Computed values

formula; space group; system; theory; mean interatomic distance between bismuth and its 6 nearest neighbouring atoms [Å]; mean interatomic distance between indium and its 6 nearest neighbouring atoms [Å]
InBi; P2/m; SL with (m, n) = (3, 3); GGA-PBEsol; 3.222; 3.163